First-principles data

Ti adatom at a close-packed Cu(100) step | RPBE (remark: the same calculation in r2SCAN+rVV10 missed its lab check on metal adatoms) | atomic adsorption energy at the ascending step edge, relative to the free atom (negative if bound): -3.686 eV
single Ir adatom at a B-type step on Ir(111) with 50% Cu in the edge row, at every other site | RPBE (remark: the same calculation in r2SCAN+rVV10 missed its lab check on metal adatoms; the adatom is metastable, as it's lower once it enters or rearranges the surface; the added element's arrangement is assumed) | atomic adsorption energy at the ascending step edge, relative to the free atom (negative if bound): -5.549 eV
isolated Ru adatom at the B step of Ru(0001) (triangular microfacet) whose edge row has Al in every third site | PBEsol (remark: the same calculation in r2SCAN+rVV10 missed its lab check on metal adatoms; functionals disagree on its spin; the added element's arrangement is assumed) | atomic adsorption energy at the ascending step edge, relative to the free atom (negative if bound): -6.799 eV